Simulation summary

At the r²SCAN level, Ca2IrCu3Ga4 (P-4m2) shows an E_form of -0.4 eV atom⁻¹.

At the r2SCAN+U level, TaNbV2O6 (R3) shows an E_form of -2.6 eV atom⁻¹.

According to r2SCAN+rVV10, SrCaSe2 (P63/mmc) has an E_form of -2.3 eV atom⁻¹.

At the r²SCAN level, LiGd2RuO6 (P21/c) shows an E_form of -2.7 eV atom⁻¹.

According to r²SCAN, Li3ScP2 (P-3m1) has an E_form of -1.1 eV atom⁻¹.

According to r²SCAN, ZrFe6Ge6 (Immm) has an E_form of -0.2 eV atom⁻¹.

At the r²SCAN level, NbW5 (Cmmm) shows an E_form of -0.1 eV atom⁻¹.

According to r2SCAN+rVV10, C15H16N2O6 (P21) has an E_form of -0.3 eV atom⁻¹.